Calculations on PtCoMnNb (#47) with PBEsol+SOC yield a net moment of 0.4 μB per atom.
With DFT (LDA), we obtain for BaCo2Si (P63/mmc) a net moment of 0.3 μB per atom.
Calculations on NiFe7 (#47) with DFT-HSE06 yield a net moment of 2.7 μB per atom.
With DFT-PBEsol, we obtain for Fe3Cu (Cmcm) a net moment of 1.8 μB per atom.
With DFT-HSE06, we obtain for GaPu (#123) (remark: not the ground state) a net moment of 2.8 μB per atom.
Calculations on Hg5Cu4Mn (#123) (+1.2% equibiaxial strain in (001)) with DFT-r2SCAN yield a net moment of 0.4 μB per atom.
Calculations on LaCoZn3 (Pm-3m) (at 15 GPa) with DFT (LDA) (remark: doubtful) yield a net moment of 0.0 μB per atom.
With DFT-HSE06, we obtain for GaPtIrFe (#216) (in the unit cell of FeIrNiGa) a net moment of 0.9 μB per atom.
With DFT-PBEsol, we obtain for Co2FeB4 (#71) a net moment of 0.2 μB per atom.
With PBE+U, we obtain for Ni4KO5F (#65) a net moment of 0.5 μB per atom.
With DFT-PBEsol, we obtain for NpSbTe (P4/nmm) a net moment of 1.2 μB per atom.
With DFT-PBEsol, we obtain for Pt5Fe (#12) (-2% equibiaxial strain in (100)) a net moment of 0.7 μB per atom.
With BEEF-vdW, we obtain for InAu2Fe (#47) a net moment of 0.0 μB per atom.
With DFT-HSE06, we obtain for Ga5Co4Rh (#123) (+1% strain along [001], no Poisson relaxation) a net moment of 0.4 μB per atom.
Calculations on BaVS3 (Pm-3m) with DFT-PBEsol yield a net moment of 0.1 μB per atom.
Calculations on Zn17Ce2 (#166) with LDA (VWN) yield a net moment of 0.1 μB per atom.